Computed values

HSE predicts that ordered Mg0.75Zn0.25S (P-43m) has a computed E_gap of 4.10 eV.
r²SCAN predicts that Al6O9Ta2W (P321) has a mean atomic volume of 10.0 A^3/atom.
r2SCAN+U gives CoGaGeO5 (Cc) a ΔHf of -1.73 eV/atom.
r²SCAN predicts that N6TaTi2V (C2/m) has a computed E_gap of 1.10 eV.
r²SCAN predicts that Zn3WO6 (C2) has a mass density of 6.85 g/cm^3, a decomposition energy (negative if stable) of 50 meV per atom and a cohesion energy of 4.83 eV/atom.
r²SCAN gives B3CoFe3 (Pmc21) a mass density of 7.23 g/cm^3, a decomposition energy (negative if stable) of 18 meV per atom and a total density of states (TDOS) at EF of 0.40 per eV per atom.
r²SCAN predicts that Ga5Ge2 (Cmce) has a ΔHf of 0.05 eV/atom.
r²SCAN gives the (101) surface of WFe3P2 (Pmn21) a γ_surf of 2.06 J/m2.
r2SCAN+rVV10 predicts that Bi2NbO5 (P2/m) has a mass density of 7.73 g/cm^3, a decomposition energy (negative if stable) of 210 meV per atom and a cohesion energy of 5.11 eV/atom.
r2SCAN+rVV10 predicts that As4BaCo2Nb2 (Pmna) (remark: the magnetic order is undecided) has a highest magnetic moment on any atom of 1.16 μB, a μ0M of 0.00 T, a magnitude of the spin polarisation of the Fermi-level density of states of 0.00 % and an energy advantage of parallel spin alignment over the best alternative arrangement of -2 meV per magnetic atom.
HSE predicts that Ge7Rb7SiTe12Tl (P1) has a computed E_gap of 2.03 eV.
r²SCAN predicts that SrMg4O5 (Pmmn) (no spin) has a mean atomic volume of 10.8 A^3/atom.